First-principles data

| Compound | System | Theory | Remark | Result |
|---|---|---|---|---|
| GeS2 glass | reaction S-S + CH3OH → S-OCH3 + H-S of one molecule with one S-S bond, at one 2.06 Å bond picked for a low product, with the attacked S bonded to 1 S and 1 Ge, and the leaving S to 1 S and 1 Ge at an angle of 95° to the bond | r²SCAN+rVV10 | this method missed its lab check on reaction energies; a learned potential made the glass | E(product) − E(empty glass) − E(free molecule) 0.47 eV |
| Rh(acac)(ads) → Rh(ads) + acac(ads) on Rh(100) | acac: acetylacetonate | RPBE//rev-vdW-DF2 | this method puts whole depositions too far uphill | energy of reaction with all species adsorbed separately -0.04 eV |
| gaseous Al(SiMe3)Cl2 | name: dichloro(trimethylsilyl)aluminium | binary-encounter-Bethe (BEB) theory on G0W0 levels//ωB97X-D3(BJ) | not checked against measurements | Maxwellian electron-impact ionization rate coefficient at Te = 2 eV 5.1e-16 m³/s; Maxwellian electron-impact ionization rate coefficient at Te = 3 eV 4.6e-15 m³/s; Maxwellian electron-impact ionization rate coefficient at Te = 5 eV 3.2e-14 m³/s; Maxwellian electron-impact ionization rate coefficient at Te = 10 eV 1.7e-13 m³/s |
| ferroelectric orthorhombic HfO2 | (N_O–Sc_Hf) defect complex, charge +2, at a 3-fold site of O, C1 symmetry, local vibrational mode: the only one | RPBE at r²SCAN's lattice | its lab check passed, but had no case like this | vibrational frequency in the harmonic approximation 910 cm^-1 |